{"formula": "KZrTe2", "sg": "R3m", "xc": "DFT-HSE06", "theoretical band gap [eV]": 0.0}
{"formula": "CuSi", "sg": "Immm", "case": "external pressure of 7.5 GPa", "xc": "DFT-PBEsol", "theoretical band gap [eV]": 0.0}
{"formula": "Ca2F2Te", "sg": "I4/mmm", "case": "with the lattice vectors of Sr2TeF2", "xc": "N12-SX", "theoretical band gap [eV]": 1.9}
{"formula": "As2Ca2KRb", "sg": "P4mm", "xc": "DFT-HSE06", "theoretical band gap [eV]": 2.0}
{"formula": "CdGa2N8P2Zn3", "sg": "P1", "xc": "DFT-HSE06", "theoretical band gap [eV]": 3.1}
{"formula": "Ag2HgS2Se2Si", "sg": "Fmm2", "xc": "WC", "theoretical band gap [eV]": 0.2}
{"formula": "Ba2MgSeO6", "sg": "Fm-3m", "xc": "M06", "theoretical band gap [eV]": 3.6}
{"formula": "CdMgPbSe4Zn", "sg": "I-4", "xc": "DFT-HSE06", "theoretical band gap [eV]": 1.9}
{"formula": "Mo2Se5Te3Ti2", "sg": "P3m1", "case": "+2% biaxial strain parallel to (0001)", "xc": "r²SCAN+rVV10", "theoretical band gap [eV]": 0.0}
{"formula": "CIn2S", "sg": "P-4m2", "xc": "DFT (LDA)", "theoretical band gap [eV]": 0.4}
{"formula": "PZO (PbZrO3)", "sg": "P2_1/m", "case": "external pressure of 8 GPa", "xc": "DD-RSH-CAM", "theoretical band gap [eV]": 4.3}
{"formula": "BeCd2Te3", "sg": "Cc", "xc": "DFT-r2SCAN", "theoretical band gap [eV]": 1.8}
{"formula": "HfAuAl", "sg": "F-43m", "case": "+1% biaxial strain in the (001) plane", "xc": "DFT (LDA)", "theoretical band gap [eV]": 0.6}
{"formula": "BeMg3N6P2", "sg": "P1", "xc": "TASK", "theoretical band gap [eV]": 5.7}
{"formula": "CdGeN2", "sg": "I-42d", "xc": "DFT-HSE06", "theoretical band gap [eV]": 2.0}
{"formula": "ZnN2", "sg": "P6/mmm", "xc": "DFT-HSE06", "theoretical band gap [eV]": 0.0}
{"formula": "Ge5C3", "sg": "Cm", "case": "+2% biaxial strain in the (001) plane", "xc": "DFT-HSE06", "theoretical band gap [eV]": 0.0}
{"formula": "2H-tin(IV) sulfide", "sg": "P-3m1", "case": "+1.6% uniaxial deformation along [11-20], cell otherwise fixed", "xc": "rev-vdW-DF2", "theoretical band gap [eV]": 1.0, "experiment": "unstrained SnS2 (CdI2 type, berndtite, P-3m1): band gap 2.2 eV"}
{"formula": "K2NaAs", "sg": "F-43m", "xc": "DFT (LDA)", "theoretical band gap [eV]": 0.8}
{"formula": "lead(II) telluride (PbTe)", "sg": "P6_3/mmc", "case": "(11-20)-plane biaxial strain: +2.4%, cell clamped out of plane", "xc": "revTPSS", "theoretical band gap [eV]": 0.2, "experiment": "unstrained PbTe (phase not stated): band gap 0.31 eV (298 K, direct, at L point)"}
{"formula": "ScSrTe4Y", "sg": "P2/m", "case": "+1.6% biaxial strain parallel to (001)", "xc": "QSGW", "theoretical band gap [eV]": 1.8}
{"formula": "SrAg2Se2", "sg": "P-3m1", "case": "on the lattice of SrAg2S2", "xc": "SCAN", "theoretical band gap [eV]": 1.1}
{"formula": "AgAl2CuO4", "sg": "P-6m2", "case": "-3.6% biaxial strain parallel to (0001)", "xc": "M06-SX", "theoretical band gap [eV]": 2.8}
{"formula": "wurtzite BP", "sg": "P63mc", "xc": "GFN1-xTB (tight binding)", "theoretical band gap [eV]": 2.6, "experiment": "BP (adamantine, F-43m): band gap 2.0 eV (300 K)"}
{"formula": "δ-AuSn", "sg": "P6_3/mmc", "case": "+1% uniaxial deformation along [11-20], cell otherwise fixed", "xc": "LDA (VWN)", "theoretical band gap [eV]": 0.0, "experiment": "unstrained AuSn (B8_1, P63/mmc): band gap 0 eV (a metal, no gap)"}
{"formula": "Ca2ScSe3", "sg": "C2/m", "xc": "DFT-HSE06", "theoretical band gap [eV]": 0.0}
{"formula": "AsAu2InS4", "sg": "P1", "case": "external pressure of 6 GPa", "xc": "DFT-PBEsol", "theoretical band gap [eV]": 0.4}
{"formula": "HfSe2Te2Zr", "sg": "P-3m1", "case": "+1% biaxial strain parallel to (0001)", "xc": "DFT (LDA)", "theoretical band gap [eV]": 0.0}
{"formula": "Ba2O3Sr", "sg": "Cmcm", "case": "external pressure of 1.5 GPa", "xc": "DFT-HSE06", "theoretical band gap [eV]": 4.0}
{"formula": "LaCu2Si", "sg": "R-3m", "case": "on the lattice of LaNi2Si", "xc": "HISS", "theoretical band gap [eV]": 0.0}
{"formula": "MgY3C", "sg": "Pm-3m", "case": "+1% uniaxial strain along [110]", "xc": "r²SCAN-L", "theoretical band gap [eV]": 0.0}
{"formula": "Pb7S5Se2", "sg": "R-3m", "xc": "DFT-PBEsol", "theoretical band gap [eV]": 0.2}